initially unpassivated ruthenium (0001) surface with oxygen adsorbed to an areal density of 11.9 atoms/nm² (A = 0.76 nm² per surface cell) was studied in RPBE//r²SCAN+rVV10 (remark: r2SCAN+rVV10 missed its lab check on level shifts), where its work function equals 5.95 eV and its change in work function from the unmodified surface equals 1.15 eV.

Within r²SCAN+rVV10, a full inhibitor layer of CF3C2H4SH (bound by CF3C2H4SH → C3H4SF3* + ½ H2) on pristine Mo(110) (surface cell area 1.54 nm², 5.9 molecules nm⁻²) (remark: its electronic state is in doubt) is found to have a work function of 4.99 eV.

A free-standing 4.95 nm thick (111) film of Cu [Fm-3m] (24 atomic layers) was studied in DFT-r2SCAN (remark: this method missed its lab check on elements' work functions), where its work function equals 4.83 eV.